## bare Ru(0001) versus β-Si3N4(0001) with 6.0 Cl and 6.0 NH per nm², initial uptake of bis(cyclopentadienyl)ruthenium with no inhibitor, precursor partial pressure 10 Pa
transition-state theory on optB88-vdW//r²SCAN+rVV10 (no better than guessing on published processes) results
remark: r2SCAN+rVV10 missed its lab check on sticking probabilities; first steps on ideal surfaces, not a film's selectivity; this approach missed its lab check on selectivity; uptake on Ru(0001) may be too high; uptake on chlorinated Si3N4 may be too high
lg of the Ru(0001)/chlorinated Si₃N₄ uptake rate ratio at 150 °C: 51.8
lg of the Ru(0001)/chlorinated Si₃N₄ uptake rate ratio at 250 °C: 42.6
lg of the Ru(0001)/chlorinated Si₃N₄ uptake rate ratio at 350 °C: 36.3